Simulation summary

r²SCAN run on Zn2MgSSe2 (I-4m2), point defect Sb_Se, 1 of 10 replaced finished: total spin moment ms of the cell = 1 Bohr magnetons, maximum local spin moment = 0.294 Bohr magnetons
TASK run on OsLiF6 (R-3), point defect Cl_F, doped with 16.7% chlorine finished: total spin moment ms of the cell = 3 Bohr magnetons, maximum local spin moment = 2.409 Bohr magnetons
GGA-PBEsol run on ZnAg2SiTe4 (I-4), point defect Sb_Si, doped with 20% antimony (remark: doubtful) finished: total spin moment ms of the cell = 0.241 Bohr magnetons, maximum local spin moment = 0.023 Bohr magnetons
HISS run on LiRuPb2O6 (P21/c), S substituting for O (site 3 of 3), 1 in 24 finished: total spin moment ms of the cell = 6.105 Bohr magnetons, maximum local spin moment = 1.706 Bohr magnetons
AK13 run on FeTeO3F (P21/c), neutral O vacancy (site 1 of 3), 48-atom cell (remark: not the ground state) finished: total spin moment ms of the cell = 38 Bohr magnetons, maximum local spin moment = 4.172 Bohr magnetons
DD-PBE0 run on ordered Ga0.375Al0.625P (Amm2), point defect Si_P (site 5 of 6), 1 of 16 replaced (remark: doubtful) finished: total spin moment ms of the cell = 0.997 Bohr magnetons
optB88-vdW run on CdHgZn2Se4 (Pm), Cu substituting for Hg, 1 in 4 (remark: doubtful) finished: total spin moment ms of the cell = 0.266 Bohr magnetons, maximum local spin moment = 0.066 Bohr magnetons
HLE17 run on TiP2S6 (R3), neutral point defect Li_i, 36-atom supercell finished: total spin moment ms of the cell = 1 Bohr magnetons, maximum local spin moment = 0.411 Bohr magnetons
GGA-PBEsol run on In6Ga2PtO8 (Fm-3m), Pb substituting for In, 1 in 12 (remark: doubtful) finished: total spin moment ms of the cell = 0.333 Bohr magnetons, maximum local spin moment = 0.031 Bohr magnetons
r²SCAN run on In3Ga2P4As (I-4m2), Si substituting for As, 1 in 5 (remark: doubtful) finished: total spin moment ms of the cell = 0.500 Bohr magnetons, maximum local spin moment = 0.091 Bohr magnetons
r²SCAN run on AlIn7PAs7 (Pmm2), neutral point defect In_As (site 7 of 7), 32-atom supercell (remark: doubtful: the moment doesn't fit the electron count, so bands are partly filled on this k-mesh) finished: total spin moment ms of the cell = 1 Bohr magnetons, maximum local spin moment = 0.161 Bohr magnetons
r²SCAN+D3(BJ)-ATM run on GaAuS2 (Cc), point defect Ge_Ga, 1 of 8 replaced finished: total spin moment ms of the cell = 1 Bohr magnetons, maximum local spin moment = 0.176 Bohr magnetons
r²SCAN run on ZrLa2SrO6 (R3), neutral point defect V_La (site 1 of 2), 70-atom supercell finished: total spin moment ms of the cell = 3 Bohr magnetons, maximum local spin moment = 0.588 Bohr magnetons
GAM run on alpha-germanium nitride, point defect Zn_Ge (site 1 of 2), 1 of 12 replaced finished: total spin moment ms of the cell = 2 Bohr magnetons, maximum local spin moment = 0.434 Bohr magnetons
r²SCAN run on SnGe4SiN8 (I-4), Al substituting for Ge, 1 in 8 finished: total spin moment ms of the cell = 1 Bohr magnetons, maximum local spin moment = 0.116 Bohr magnetons
v2-sregTM run on CuBC4N4 (copper(I) tetracyanoborate) (P-43m), point defect Sn_B, 1 of 4 replaced finished: total spin moment ms of the cell = 0.999 Bohr magnetons, maximum local spin moment = 0.120 Bohr magnetons